First-principles data

Formula; Space group; System; Method; Remark; Result
AuCu₄; I4/m; -; AM05; -; DOS within ~0.2 eV of E_F 0.296 states/eV per atom
CuRu₃V₂; P4/mmm; -; PBEsol; -; "DOS within ~0.2 eV of E_F 0.499 states/eV per atom; arithmetic mean of the Voigt and Reuss shear moduli 110.0 GPa; VRH Young's modulus 289.4 GPa; C11 400.2 GPa; C12 219.0 GPa; C13 184.2 GPa"
HfIn₂Zn₃; P4/mmm; -; r2SCAN; -; DOS within ~0.2 eV of E_F 0.358 states/eV per atom
LaAg2Ga2; I4/mmm; -; SOGGA; -; DOS within ~0.2 eV of E_F 0.557 states/eV per atom
TaNb3C2P2; P3m1; -; HSE12+SOC; -; DOS within ~0.2 eV of E_F 0.258 states/eV per atom
Cr₂Zn; I4/mmm; -; optB86b-vdW; "not the ground state; doubtful"; "DOS within ~0.2 eV of E_F 0.816 states/eV per atom; average electron speed at the Fermi level 2.054 10⁵ m/s"
Co₂InMn; Fm-3m; -; PBEsol; -; "DOS within ~0.2 eV of E_F 0.823 states/eV per atom; average electron speed at the Fermi level 1.981 10⁵ m/s; spin polarization ratio near the Fermi energy 33.23 %; arithmetic mean of the Voigt and Reuss shear moduli 71.15 GPa; VRH Young's modulus 188.8 GPa; C11 229.0 GPa"
TbRu2B2; I4/mmm; -1.5% uniaxial strain along [110], other dimensions held; HSEsol; -; "DOS within ~0.2 eV of E_F 0.271 states/eV per atom; spin polarization ratio near the Fermi energy 8.88 %; maximum atom-resolved spin moment 6.053 Bohr magnetons"
NbGeAs; I4mm; -; TM; -; "DOS within ~0.2 eV of E_F 0.453 states/eV per atom; average electron speed at the Fermi level 6.203 10⁵ m/s"
MoNb₂Rh; Fm-3m; -; WC; -; "DOS within ~0.2 eV of E_F 1.091 states/eV per atom; average electron speed at the Fermi level 3.417 10⁵ m/s"
Mn₃Ru; Pm-3m; -; WC; doubtful; "DOS within ~0.2 eV of E_F 1.546 states/eV per atom; average electron speed at the Fermi level 3.393 10⁵ m/s"
BNiRh₂Sc; P4/mmm; +3% biaxial strain in the (110) plane; WC; -; DOS within ~0.2 eV of E_F 0.070 states/eV per atom
P₄Te₃; R-3m; -; HSE06; doubtful: it relaxed to a cell whose proportions differ from the given one's by over 8%; DOS within ~0.2 eV of E_F 0.109 states/eV per atom
Pt2Pd3; I4/mmm; +1.5% biaxial strain in the (110) plane; LDA; -; DOS within ~0.2 eV of E_F 1.972 states/eV per atom
AgGa₂Ta; P4/mmm; -; r2SCAN; -; DOS within ~0.2 eV of E_F 0.251 states/eV per atom
Ca2NiPtGa; Imm2; at 3 GPa; PBEsol; -; DOS within ~0.2 eV of E_F 0.507 states/eV per atom
CoNi₄Pd; Cmmm; +2.25% biaxial strain in the (001) plane; BLYP; -; "DOS within ~0.2 eV of E_F 1.428 states/eV per atom; spin polarization ratio near the Fermi energy -79.68 %; maximum atom-resolved spin moment 1.813 Bohr magnetons"
CrNTi; P4/nmm; -; HSE06; -; "DOS within ~0.2 eV of E_F 0.384 states/eV per atom; arithmetic mean of the Voigt and Reuss shear moduli 165.1 GPa; VRH Young's modulus 417.0 GPa; C11 538.7 GPa; C12 121.2 GPa; C13 221.2 GPa"
AlInNi₂Pt₂Ti₂; P-4m2; +1% uniaxial strain along [001]; r²SCAN+rVV10; -; DOS within ~0.2 eV of E_F 0.769 states/eV per atom
VCr3B2; Fmm2; +1.6% uniaxial strain along [001]; r²SCAN+rVV10; -; "DOS within ~0.2 eV of E_F 0.740 states/eV per atom; strain-induced change in total energy 3.196 meV per atom; uniaxial stress (tension positive) 6.868 GPa"
Al₃MgRu₂; P4/mmm; -; WC; -; DOS within ~0.2 eV of E_F 0.234 states/eV per atom
Au₄LaZn; F-43m; on the lattice of LaPt4Zn; HSE06; -; DOS within ~0.2 eV of E_F 0.416 states/eV per atom
MgTi₅; P-6m2; -; r²SCAN+D3(BJ)-ATM; -; DOS within ~0.2 eV of E_F 0.860 states/eV per atom
L12-ordered Au₃Cu; -; +2.4% shear strain between [110] and [001]; MS2; doubtful: the k-mesh, or the interpolation on it, may be too coarse; "DOS within ~0.2 eV of E_F 0.302 states/eV per atom; average electron speed at the Fermi level 8.567 10⁵ m/s"
GaPPt₅; P4/mmm; -4.5% uniaxial strain along [110]; HSEsol; -; "DOS within ~0.2 eV of E_F 0.133 states/eV per atom; strain-induced change in total energy 41.43 meV per atom; uniaxial stress (tension positive) -21.71 GPa"
CaPdTe; P-6m2; -; PBEsol; -; "DOS within ~0.2 eV of E_F 0.231 states/eV per atom; average electron speed at the Fermi level 4.242 10⁵ m/s; arithmetic mean of the Voigt and Reuss shear moduli 22.66 GPa; VRH Young's modulus 61.02 GPa; C11 136.7 GPa; C12 99.32 GPa"
fluorite-type AuIn₂; -; +0.75% uniaxial strain along [110]; SOGGA11; -; "DOS within ~0.2 eV of E_F 0.332 states/eV per atom; average electron speed at the Fermi level 11.98 10⁵ m/s; strain-induced change in total energy 0.138 meV per atom; uniaxial stress (tension positive) 0.395 GPa"
SSc₃Se; P2/m; on the lattice of In3SeS; r2SCAN; -; DOS within ~0.2 eV of E_F 0.804 states/eV per atom
Hf₂MgPd₃; P4/mmm; -; r2SCAN; -; "DOS within ~0.2 eV of E_F 0.678 states/eV per atom; direction-averaged Drude plasma frequency 5.211 eV; basal-plane Drude plasma energy ħω_p 5.697 eV; ħω_p,c 4.067 eV; direction-averaged resistivity scaling figure of merit (ρ_0λ) 10.53 10⁻¹⁶ Ω m²; in-plane ρλ product 8.893 10⁻¹⁶ Ω m²"
AlAsInP; Pmmn; -; r2SCAN; doubtful: the cells may differ in a second way, such as a distortion that only some of them made, so their differences needn't come from the stated change; DOS within ~0.2 eV of E_F 0.438 states/eV per atom
NbS2; R3m; on the lattice of NbSe2; rVV10; -; "DOS within ~0.2 eV of E_F 1.136 states/eV per atom; average electron speed at the Fermi level 1.664 10⁵ m/s"
Cu₂InY₂; Immm; -; PBEsol; -; "DOS within ~0.2 eV of E_F 0.794 states/eV per atom; arithmetic mean of the Voigt and Reuss shear moduli 30.38 GPa; VRH Young's modulus 81.08 GPa; direction-averaged Drude plasma frequency 4.014 eV; direction-averaged resistivity scaling figure of merit (ρ_0λ) 13.47 10⁻¹⁶ Ω m²; VRH Poisson's ratio 0.334"